DFT results

amorphous InGaZnO4, O atom (neighbours Ga at 1.89 Å (which has 4 O), Zn at 2.05 Å (3 O), In at 2.18 Å (6 O), Zn at 2.23 Å (4 O); 3.64 Å from the defect) at an O vacancy holding one H (charge +1; as H on metal; the missing O was bonded to 2 Ga and 1 Zn; nearest metals Ga at 1.8 Å, Zn at 2.0 Å, Ga at 2.8 Å, Zn at 3.2 Å and In at 3.3 Å) by LAK on r2SCAN geometries (remark: such values missed their lab check; a learned potential made the glass) -> ¹⁷O quadrupole coupling constant (C_Q) 2.22 MHz, EFG asymmetry parameter η 0.82